crystal	symmetry	case	functional	result
YAu2Zn3	P6/mmm	on the lattice of YNi2Zn3	WC	density of states within about 0.2 eV of the Fermi level 0.423 states/eV per atom
InVO2	R-3m	+3% shear strain between [0001] and [1-100]	PET-OMat-S (machine-learned potential)	energy relative to the unstrained cell 1.301 meV/atom; shear stress 0.953 GPa
ZrSn	Cmcm	-	r2SCAN	volume 23.1 Å³ per atom
Hg4S3Se	P3m1	-	PET-MAD-S 1.6 (machine-learned potential)	volume 27.0 Å³ per atom